Formula  Symmetry  System  Method  Remark  Result
La6In2Sb  -  (10-10) slab, about 8 Å thick (on the ordered crystal's own axes), with Al for the outermost In  PBEsol+SOC  -  near-Fermi-level density of states (DOS, window half-width ≈ 0.2 eV) 1.642 states/eV per atom
Pb7SnSe3Te5  P1  Sb incorporated on the Pb sublattice (site 2 of 7), 1 in 14  PBEsol  -  calculated energy separation between the highest filled and lowest empty states 0.000 eV
Mg2Cd3SSe4  Cm  neutral S interstitial, 30-atom cell, from the pure elements  r²SCAN  -  ΔE_f 1.03 eV
MoRh2Co  I4/mmm  (100) surface, 3.8 Å film  r2SCAN+rVV10  doubtful: it includes the strain energy of another functional's geometry  surface energy γ 3.08 J m-2
Tl2RuCl2Br4  C2/m  (110) face, 11.3 Å film  HSE06  doubtful: it includes the strain energy of another functional's geometry  surface energy γ 0.04 J m-2
BiSb3O2S4  Cm  -  r²SCAN  -  formation energy per atom -0.63 eV atom⁻¹
In3GaAl4N8  Pm  neutral In self-interstitial, 32-atom cell, from the pure elements  r²SCAN  -  ΔE_f 8.02 eV
Hg3ZnTe4  R3m  (11-20) face, 4.5 Å film  r²SCAN  -  EA 3.58 eV
VTiCN  R3m  O incorporated on the N sublattice (next to 6 Ti), 1 in 8  r2SCAN+D3(BJ)  -  near-Fermi-level density of states (DOS, window half-width ≈ 0.4 eV) 0.470 states/eV per atom
NbWCN  Cm  neutral O interstitial, 24-atom cell, from the pure elements  PBEsol  -  ΔE_f 3.24 eV
Cs2VF2Br4  I4/mmm  -  HSE06  -  maximum spin magnetic moment on a single atom 1.004 μB
Cd4MgZn3O8  P1  -  mBJ  -  hole effective mass (harmonic mean over directions) 1.010 m0
Ti2Pt2SSe7  P3m1  Sb incorporated on the Se sublattice (site 6 of 7), 1 in 21  r2SCAN+D3(BJ)  -  substitution energy 1.86 eV
TaO2  I4_1/a  -  r²SCAN  -  formation energy per atom -2.85 eV atom⁻¹
NiC4N6  P4_2/mnm  B incorporated on the C sublattice, 1 in 16  PBEsol  -  net μ_spin per cell 9 μB; maximum spin magnetic moment on a single atom 1.651 μB
1T-PtSe2  P-3m1  -  HSE06+D3(BJ)  -  near-Fermi-level density of states (DOS, window half-width ≈ 0.4 eV) 0.156 states/eV per atom
CaNi4O8  R-3m  -  HSE06  -  calculated energy separation between the highest filled and lowest empty states 1.485 eV; maximum spin magnetic moment on a single atom 1.695 μB
Au3GaSn  P21/m  (001) surface, 8.6 Å film  r²SCAN  -  surface energy γ 0.61 J m-2
TiRh3  Pm-3m  Pb incorporated on the Ti sublattice, 1 in 8  SevenNet-l3i5 (machine-learned potential)  -  substitution energy 2.43 eV
RhNi3  -  (100) slab, about 8 Å thick ({0001} on the underlying hexagonal axes), with Pd for the outermost Ni  PBEsol  -  net spin moment 0.55 μB per atom
Rh2Au3Zn4  P-3m1  neutral Rh on the Au site (next to 6 Rh and 8 Zn), 36-atom cell, from the pure elements  r²SCAN  -  ΔE_f -0.56 eV
BaGa2Ge2  P-3m1  -  PBEsol  -  near-Fermi-level density of states (DOS, window half-width ≈ 0.4 eV) 0.276 states/eV per atom
LiInS2  Pna2_1  (100) face, 6.9 Å film  r2SCAN+D3(BJ)-ATM  -  EA 3.97 eV
CaLa2Zn  P4/mmm  neutral vacancy on the Ca sublattice, 32-atom cell, from the pure elements  HSE06  doubtful: it includes the strain energy of another functional's geometry  ΔE_f 1.39 eV